Computed values

1. LiNbO3-type LiTaO3, Na-for-Ta substitution: DD-RSH-CAM (remark: this charge state isn't settled) distance from the Na atom to its nearest neighbour, O (charge +2) 2.14 Å, displacement of the Na atom from the lattice site (charge +2) 0.59 Å, distance from the Na atom to its nearest neighbour, O (charge 0) 2.07 Å, displacement of the Na atom from the lattice site (charge 0) 0.39 Å